Crystal  Functional  CBO (AlAs0.1875Sb0.8125 relative to In0.5Al0.5As0.625Sb0.375) [eV]  VBO (In0.5Al0.5As0.625Sb0.375 relative to AlAs0.1875Sb0.8125) [eV]  Theoretical band gap Eg of In0.5Al0.5As0.625Sb0.375 [eV]  Theoretical band gap Eg of AlAs0.1875Sb0.8125 [eV]
junction between In0.5Al0.5As0.625Sb0.375 and AlAs1−xSbx (x = 0.8125) (substrate: Al0.125Ga0.875Sb(001))  HSE06 with spin–orbit coupling  0.515  -0.026  0.942  1.431